1. Br₃ClRu (Cmcm): r2SCAN+rVV10 ΔEf -0.47 eV atom⁻¹
2. Cu₃Ir₂Ti₄ (P3̄m1): r2SCAN meta-GGA ΔEf -0.46 eV atom⁻¹
3. AgMg₂Zn (Pmmm): r2SCAN meta-GGA ΔEf -0.14 eV atom⁻¹
4. CP₂Pu₂Ru₂ (C2/m): r2SCAN meta-GGA ΔEf -0.91 eV atom⁻¹
5. CoNb₂NiV₂ (Amm2): r2SCAN meta-GGA ΔEf -0.14 eV atom⁻¹
6. LaLiMo₂O₈ (I4̄): r2SCAN meta-GGA ΔEf -2.60 eV atom⁻¹
7. Pt₅WZn₄ (P4/mmm): r2SCAN meta-GGA ΔEf -0.54 eV atom⁻¹
8. C₁₀H₁₀Cu₂O₁₂ (P2₁/c): r2SCAN+rVV10 ΔEf -0.77 eV atom⁻¹
9. AuBa₂F₂Te₂ (P4̄m2): r2SCAN+rVV10 ΔEf -2.39 eV atom⁻¹
10. AuCl₄Cu (C2/c): r2SCAN+rVV10 ΔEf -0.58 eV atom⁻¹
11. AgCsI₂ (I4/mcm): r2SCAN+rVV10 ΔEf -1.04 eV atom⁻¹
12. Li2EuGeSeS3 (Cm): r2SCAN meta-GGA ΔEf -1.38 eV atom⁻¹
13. FeGaIrZr (F4̄3m): r2SCAN meta-GGA ΔEf -0.50 eV atom⁻¹
14. Cs₄F₁₂Hg₃Na (Im3̄m): r2SCAN meta-GGA ΔEf -2.30 eV atom⁻¹
15. AsAuOSe (P2₁): r2SCAN meta-GGA ΔEf -0.51 eV atom⁻¹
16. BaMgPd (P4/nmm): r2SCAN meta-GGA ΔEf -0.49 eV atom⁻¹